{"compound": "amorphous In35Sn33Zn32 oxide", "method": "r²SCAN+rVV10", "remark": "a learned potential made the glass", "density [g/cm³]": 6.463, "Young's modulus [GPa]": 110.777, "mean coordination of the cations": 5.279, "mean bond length [Å]": 2.077, "formation energy [eV/atom]": -1.714}
{"compound": "Si0.75P0.14Al0.11O2.015 glass", "method": "r²SCAN+rVV10", "remark": "a learned potential made the glass", "density [g/cm³]": 2.272, "Young's modulus [GPa]": 66.943, "mean coordination of the cations": 4.000, "mean bond length [Å]": 1.622, "formation energy [eV/atom]": -2.880}
{"compound": "SiMgOxNy glass (Si:Mg = 84:16, O:N = 70:30)", "method": "r²SCAN+rVV10", "remark": "a learned potential made the glass", "mean Born charge (Mg) [e]": 2.05, "mean Born charge (N) [e]": -2.13, "mean Born charge (O) [e]": -1.79, "mean Born charge (Si) [e]": 3.22}
{"compound": "O0.75W0.25 glass", "system": "interstitial Ag", "method": "HSE06", "remark": "this method failed its lab check; a learned potential made the glass", "standard deviation over sites of the transition level above valence band (+2/+1) [eV]": 0.16}